Calculated properties

| Compound | Case | Theory | Remark | Quadrupole coupling C_Q of ¹¹⁵In [MHz] |
|---|---|---|---|---|
| amorphous InGaZnO4 (cooled at 270 K/ps) | In atom (bonded to 5 O; 2.67 Å from the defect) at an O vacancy holding one H (charge +1; as H on metal; the missing O was bonded to 2 In and 1 Ga; nearest metals Ga at 1.5 Å, In at 2.2 Å, In at 2.7 Å, Ga at 3.5 Å and Ga at 3.6 Å) | HSE06 on r2SCAN geometries | such values missed their lab check, which had only other elements; a learned potential made the glass | 180 |